{"formula": "bare a-InGaZnO₄ surface", "case": "Cl atom (in ClH2Si; bonded to Si, and to Zn of the surface) of reacted SiH2Cl2 (split into ClH2Si (on O and Zn) and Cl (on Ga)), adsorbed at a surface density of 0.86 × 10¹⁴ per cm²", "xc": "HSE06 ΔSCF on r2SCAN+rVV10 geometries", "remark": "not checked against measurements; one small patch, and a learned potential made the glass; other products may be lower", "ΔBE(Cl 2p3/2) vs. Cl bonded to Si in SiH₂Cl₂(g) [eV]": -0.24}
{"formula": "gas-phase negative ion formation via e⁻ + MoHF₂ → MoF₂⁻ + H", "xc": "r2SCAN-D4//ωB97X-D3(BJ)", "remark": "not checked against measurements; a ground state's spin is unsure", "thermochemical threshold E_th(0 K) [eV]": 1.31}
{"formula": "a-In₂O₃", "case": "In atom (bonded to 5 O; 2.69 Å from the defect) at interstitial H (charge +1; as a hydroxyl; nearest metals In at 2.5 Å, In at 2.5 Å, In at 2.7 Å, In at 2.8 Å and In at 2.9 Å)", "xc": "r2SCAN meta-GGA", "remark": "such values missed their lab check, which had only other elements; a learned potential made the glass; the sign means little, as η is near 1", "quadrupole coupling constant C_Q of ¹¹⁵In [MHz]": 128, "electric-field-gradient (EFG) asymmetry η": 0.93}
{"formula": "intermediate species in Ge–Si bond rupture through attack of OH⁻ on GeH(GeH₃)₂-SiH₃ (a molecular model of SiGe) in aqueous medium", "case": "3 further explicit waters, etchant at 1 mol/L, direct path with no adduct; at this point: with the bond broken and a new group on the center", "xc": "B3LYP-D4/C-PCM", "distance between the central Ge and the leaving Si [Å]": 4.200, "Ge–O bond distance (new bond) [Å]": 1.845, "angle between the newly formed bond and the leaving-group bond [deg]": 48}
{"formula": "scission of CH₃NHCH* into CH₃NHC* and H* on Si-terminated MnP-type RhSi(011) (cell axes ordered b < a < c)", "xc": "r2SCAN+rVV10//rev-vdW-DF2", "remark": "the same calculation in rev-vdW-DF2 missed its lab check", "E_a from the adsorbed reactant [eV]": 1.51}
{"formula": "amorphous In-Ga-Zn oxide (In:Ga:Zn = 1:3:2)", "case": "In atom (bonded to 5 O; 3.99 Å from the defect) at an O vacancy (charge 0; the missing O was bonded to 1 In, 1 Ga and 1 Zn; nearest metals Ga at 1.4 Å, Zn at 1.6 Å, In at 2.4 Å, Ga at 3.1 Å and In at 3.4 Å)", "xc": "r2SCAN meta-GGA", "remark": "not checked against measurements; a learned potential made the glass; with the core hole its sign may differ", "In 1s BE shift (initial state only) vs. mean In BE of the defect-free film [eV]": -0.29, "initial-state In 1s core-level binding energy shift relative to the same atom in the defect-free structure [eV]": 0.03}
{"formula": "amorphous HfO₂ with 6.7 OH/nm²", "case": "(dimethylamino)trimethylsilane adsorbed, surface cell area 1.19 nm²", "xc": "r2SCAN+rVV10", "remark": "one patch of a glass that a learned potential made", "difference in cell dipole moment, after minus before adsorption (positive if its positive end points outward) [e Å]": 0.22, "zero-point energy correction to the adsorption energy [eV]": 0.09, "harmonic adsorption entropy at 250 °C and 1 bar [J/(mol K)]": -215}
{"formula": "Si0.5Ge0.5(100)-(2×1), with one H on each dimer atom, then modified (added HCl: 4.9 per nm²)", "case": "recoil ejection of GeH2 from the surface, kick along the outward normal to the group GeH2 as a whole, which has 1 Ge-Si and 1 Ge-Ge bonds to the surface and whose Ge lies 3.36 Å below the highest atom, 1.22 nm² cell at 0 K", "xc": "r2SCAN molecular dynamics", "remark": "not checked against measurements", "outward translational energy of desorbed GeH₂ (estimated, 5.831 eV recoil) [eV]": 0.15, "outward translational energy of desorbed GeH₂ (estimated, 6.468 eV recoil) [eV]": 1.03}